DFT-PBEsol predicts that ordered ZrNbSn0.25Ge0.75 in Amm2 (remark: doubtful: the cell and its end members may not have kept one structure) has an energy of mixing ΔE_mix (reference states: ZrNbSn and ZrNbGe, both in space group I4/mmm) of 21.92 meV atom⁻¹.